First-principles data

Formula; Case; Method; Remark; Ground-state IAO charge of Ge [e]
SiO2 on fully relaxed (001) Si0.5Ge0.5; "Ge atom (bonded to 2 Si at 2.45 to 2.46 Å and 1 Ge at 2.53 Å; 0.0 Å from the defect's centre; 0.7 Å into the Si0.5Ge0.5 from the interface) at a Ge dangling bond (backed by two Si and one Ge) (charge -1; 0.7 Å into the Si0.5Ge0.5 from the interface) in a stack"; DFT-HSE06; "one small model of the interface; the alloy is an ordered stand-in"; -0.31
Si0.5Ge0.5 biaxially strained to match the underlying Si(001) substrate; "Ge atom (bonded to 2 Si at 2.40 to 2.65 Å and 2 Ge at 2.45 to 2.51 Å; 2.1 Å from the defect's centre; 4.6 Å into the Si0.5Ge0.5 from the interface) at a Ge vacancy (charge -2; 3.5 Å into the Si0.5Ge0.5 from the interface) in a stack"; DFT-HSE06; one small model of the interface; -0.13
Al2SiO5/GaN(0001); "added Ge atom (bonded to 3 N at 1.90 to 1.92 Å; 0.9 Å into the GaN from the interface at the Ga face (0001) of GaN) at a Ga dangling bond (backed by three N) with Ge in place of the Ga (charge +1; spin moment 1 μB; 0.9 Å into the GaN from the interface at the Ga face (0001) of GaN) in a stack"; DFT-HSE06; one small model of the interface; 0.99
HfO2/Ge(001) stack; "Ge atom (bonded to 1 F at 1.82 Å and 3 Ge at 2.42 to 2.58 Å; bonded to the added F; 0.8 Å into the Ge from the interface) at a Ge dangling bond (backed by three Ge) with added F (charge 0; at the interface) in a stack"; DFT-HSE06; one small model of the interface; 0.48